At the HSE level, O at an interstitial site (O_i) in orthorhombic Ta3N5 shows a distance from the O atom to its nearest neighbour, N (charge 0) of 1.50 Å and a distance from the O atom to its nearest neighbour, Ta (charge -2) of 1.95 Å.
According to HSE, O at an interstitial site (O_i) in 2H-AlN has a distance from the O atom to its nearest neighbour, N (charge +1) of 1.36 Å, a distance from the O atom to its nearest neighbour, N (charge 0) of 1.46 Å and a distance from the O atom to its nearest neighbour, Al (charge -2) of 1.81 Å.